Simulation summary

Formula, Symmetry, System, Theory, Remark, Result
fluorinated m-HfO₂(001) with 7.6 bridging F/nm², -, "C atom (bonded to H, N and C; one of 2 alike) of intact adsorbed pyridine, coverage 0.95 per nm²", HSE06 ΔSCF on r²SCAN+rVV10 geometries, "not checked against measurements; one of several forms of this termination; the surface is metastable, as it has a lower form", "C 1s binding energy shift with respect to C bonded to H, N and C in pyridine vapor 0.43 eV"
O vacancy complexed with NH near the o-Hf₀.₅Zr₀.₅O₂(100)/a-Al₂O₃ heterointerface, -, 0.0 Å into the amorphous Al2O3 from interface 1, TASK, one site in one model; shallow levels aren't counted; the passivant doesn't stay bonded at the defect; a more oxidized form may be more stable, lowest-energy charge state with the Fermi level at the valence-band maximum of orthorhombic Hf₀.₅Zr₀.₅O₂ 4 e; lowest-energy charge state with the Fermi level at the conduction-band minimum of orthorhombic Hf₀.₅Zr₀.₅O₂ 0.00 e
monoclinic InGaZnO₄ (indium gallium zinc oxide), P2/m, "Al substitutional on Ga neighboring interstitial F (Al_Ga–Fᵢ), with its cations ordered, net spin 2 μB at charge +1 and 1 μB at charge 0", DD-r²SCAN + one-dimensional multiphonon theory with HSE06 coupling, "the same atoms are lower as another defect; from an extrapolated curve; other routes probably dominate; such values missed their lab check badly, and real capture can be far faster", "σn (direct multiphonon, 300 K, q = +1) 4.6e-21 cm²"
hydroxylated (101) face of α-cristobalite SiO₂ with 4.9 OH nm⁻² present as single silanols, -, "band of the O-H stretch of weakly hydrogen-bonded OH bonded to Si (one mode per cell) at the reacting site after the step O-H* + Hf(OiPr)4 → O-Hf(OiPr)3* + iPrOH, 1.6 nm² cell", rev-vdW-DF2, such values missed their lab check in r2SCAN+rVV10; the product may have lower forms, harm. freq. 3605 cm⁻¹
amorphous In-Ga oxide (In:Ga = 1:1), -, "O atom (bonded to 3 In and 1 Ga; 3.14 Å from the defect) at an O vacancy (charge 0; the missing O was bonded to 3 In and 1 Ga; nearest metals In at 1.7 Å, In at 2.0 Å, In at 2.4 Å, Ga at 2.4 Å and Ga at 3.4 Å)", r2SCAN, "such values missed their lab check; a learned potential made the glass; the sign means little, as η is near 1", oxygen-17 quadrupolar coupling C_Q -3.42 MHz; ηQ 0.91
zinc-blende carborundum, -, "N substitutional on C neighboring a vacancy on the Si sublattice (NC–VSi), 3C polytype, charge -1, spin 1, about C3v symmetry, nucleus: Si with 4 C at 1.83 to 1.91 Å, 1.83 Å from the atom with the most spin, mean of 6 alike", r²SCAN on HSE06 geometries, the isotropic part lacks core polarization, A_iso(²⁹Si) 10.7 MHz; anisotropic ²⁹Si hyperfine constant b (A∥ = a + 2b) -0.43 MHz
InGaZnO4 (R3m) with Pb on 11.1% of the Zn sites (1.4×10²¹ cm⁻³), -, "crystal with Ga and Zn in separate layers, periodic array of neutral dopants, at the undoped r2SCAN lattice, no spin-orbit coupling", HSE06 on r²SCAN geometries, not checked against measurements, "ratio of doped to pristine conduction band velocity where EF would lie with one electron per dopant, corrected for the array's zone folding 0.91; Bloch spectral weight of the unfolded CB where EF would lie if each dopant donated one electron 84 %; relative Pb weight in conduction-band states at the one-electron-per-dopant filling level 3.0 %; projection of the pristine host conduction band onto the atom the dopant replaces, at the Fermi energy assuming one electron per dopant 0.9 %"
rock-salt magnesium monoxide, -, "B substitutional on Mg neighboring a Ti substitutional on Mg (BMg–TiMg), charge -1, Cs symmetry", HSE06 at r²SCAN's lattice, -, length of the defect's B-O bond 1.347 Å